Calculated properties

Q: What does r²SCAN on r²SCAN+rVV10 geometries give for a C atom (in C6H18ClSb2Si2; bonded to 3 H and Si; one of 6 alike) of the adsorbed product of the step O-SbCl2* + Sb(SiMe3)3 → O-SbCl(Sb(SiMe3)2)* + SiMe3Cl (earlier: SbCl3 binds at O-H and loses Cl as HCl) on silanol-terminated SiO₂ (α-cristobalite, (101) face) with 4.9 single ≡Si–OH sites per nm² (coverage 0.61 per nm²) (remark: the product may have lower forms; less sure, as electrons probably drifted into a level that the hole pulls down)?
A: The Bader charge on core-ionised C, counting the hole's positive charge is -1.41 e and the Bader electrons gained by the adsorbate upon core-hole creation (overestimates the charge transfer) is 0.09.

Task: estimate the r²SCAN on r²SCAN+rVV10 geometries result for a C atom (in a molecule with no bond to the surface; bonded to 3 H and N; one of 2 alike) of intact adsorbed HNMe2 on OH- and H-passivated Si(100)-2×1 (one of each per dimer, OH lining one side of the row and H the other) (coverage 0.85 per nm²) (remark: the surface is metastable, as it has a lower form).
Answer: ground-state partial charge on C from Bader analysis 0.35 e, Bader charge on core-ionised C, counting the hole's positive charge -0.77 e, Bader electrons gained by the adsorbate upon core-hole creation (overestimates the charge transfer) 0.09 and range of initial-state C 1s core-level shifts among like atoms (max − min) 0.16 eV

Task: estimate the r²SCAN on r²SCAN+rVV10 geometries result for a C atom (in C4H10AlO; bonded to 2 H, C and Al) of the adsorbed product of the step O-AlEt2* + H2O2 → O-AlEt(OEt)* + H2O (earlier: AlEt3 monomer binds at O-H and loses Et as C2H6) on hydroxylated α-Al₂O₃(0001) slab carrying 15.3 bridging OH groups per square nanometer of surface (coverage 0.73 per nm²) (remark: the product may have lower forms).
Answer: ground-state partial charge on C from Bader analysis -0.60 e, Bader charge on core-ionised C, counting the hole's positive charge -1.30 e and Bader electrons gained by the adsorbate upon core-hole creation (overestimates the charge transfer) 0.10

Q: What does r²SCAN on r²SCAN+rVV10 geometries give for a C atom (bonded to 3 H and Zn; one of 2 alike) of intact adsorbed ZnMe2 on pristine TiN (100) facet (coverage 0.86 per nm²) (remark: the hole is probably overscreened in this small cell)?
A: The Bader charge on core-ionised C, counting the hole's positive charge is -1.19 e and the Bader electrons gained by the adsorbate upon core-hole creation (overestimates the charge transfer) is 0.49.

Q: What does r²SCAN on r²SCAN+rVV10 geometries give for a C atom (bonded to 2 H and 2 C; one of 2 alike) of intact adsorbed BuSH on hydroxylated (-111) face of monoclinic-phase ZrO₂ bearing 4.5 bridging OH groups per square nanometer (coverage 0.75 per nm²) (remark: at best metastable, as a reacted form is lower; a bond of the surface opens)?
A: The ground-state partial charge on C from Bader analysis is 0.03 e, the Bader charge on core-ionised C, counting the hole's positive charge is -1.08 e, the Bader electrons gained by the adsorbate upon core-hole creation (overestimates the charge transfer) is 0.11 and the range of initial-state C 1s core-level shifts among like atoms (max − min) is 0.10 eV.

Q: What does r2SCAN give for the F_{C}–Mg_{Si} center in 4H-silicon carbide (P6₃mc) (4H polytype, charge +1, on the Si site with 4 C at 1.88 to 1.89 Å and the C site with 4 Si at 1.88 to 1.90 Å, atom: C with 3 Si at 1.81 to 1.83 Å and 1 Mg at 2.05 Å, 2.1 Å from the defect)?
A: The ground-state q_Bader(C) is -2.75 e and the Δq_Bader(C) relative to the pristine bulk is -0.02 e.

Task: estimate the r²SCAN on r²SCAN+rVV10 geometries result for a C atom (in C8H13Pt; bonded to 3 H and Pt; C-Pt 2.01 Å) of reacted Pt(MeCp)Me3 (split into C8H13Pt (on Ge and Si) and CH3 (on Si)) on bare Si₀.₅Ge₀.₅(100) slab with surface dimers buckled in a p(2 × 2) pattern (coverage 0.82 per nm²) (remark: one random arrangement of the alloy; other products may be lower).
Answer: ground-state partial charge on C from Bader analysis -0.14 e

Q: What does r²SCAN on r²SCAN+rVV10 geometries give for a C atom (bonded to 3 H and C; one of 2 alike) of intact adsorbed AlMe2(OiPr) on pristine Cu(111) (coverage 0.67 per nm²)?
A: The ground-state partial charge on C from Bader analysis is 0.00 e, the Bader charge on core-ionised C, counting the hole's positive charge is -1.11 e and the Bader electrons gained by the adsorbate upon core-hole creation (overestimates the charge transfer) is 0.33.

Q: What does r²SCAN on r²SCAN+rVV10 geometries give for a C atom (bonded to 3 H and Al) of intact adsorbed AlMeCl2 on pristine Mo(110) (coverage 0.89 per nm²) (remark: at best metastable, as a reacted form is lower; a charge-transfer final state, so the main line may lie higher)?
A: The Bader charge on core-ionised C, counting the hole's positive charge is -1.36 e and the Bader electrons gained by the adsorbate upon core-hole creation (overestimates the charge transfer) is 0.73.